When SnCu₂AgSe₄ in #121 is calculated with LDA, the electronic density of states near the Fermi level (within about 0.4 eV) is 0.513 states/eV per atom.
When O substituting for N in Sr3IrN3 in P63/m (1 in 12) is calculated with r2SCAN+D3(BJ), the electronic density of states near the Fermi level (within about 0.4 eV) is 0.534 states/eV per atom.
We ran WC on In₂FeTi₆ in #189 and found that its electronic density of states near the Fermi level (within about 0.4 eV) is 1.238 states/eV per atom.
When Ta replacing Ti (Ta_Ti) (next to 6 Ge, 4 Si, 2 Ti and 2 W) in WTi₃Ge₄Si₄ in #3 (1 in 6) is calculated with r2SCAN+SOC, the electronic density of states near the Fermi level (within about 0.4 eV) is 0.373 states/eV per atom.
When Ga replacing Al (Ga_Al) (site 1 of 3) in Al₄CuPt₃Ca₂ in #21 (1 in 12) is calculated with PBEsol, the electronic density of states near the Fermi level (within about 0.4 eV) is 0.507 states/eV per atom.
We ran HSE06 on a neutral missing P atom (v_P) (site 1 of 3) in Nb₅TaAs₃P₃ in #44 (48-atom cell) and found that its electronic density of states near the Fermi level (within about 0.4 eV) is 0.224 states/eV per atom.
When Ti replacing Pt (Ti_Pt) in sudovikovite (PtSe₂) (1 in 9) is calculated with r2SCAN+D3(BJ), the electronic density of states near the Fermi level (within about 0.4 eV) is 0.173 states/eV per atom.
When a neutral missing Sc atom (v_Sc) (10-fold site) in CoSc₂Si₂ in #12 (30-atom cell) is calculated with HSE06, the electronic density of states near the Fermi level (within about 0.4 eV) is 0.460 states/eV per atom.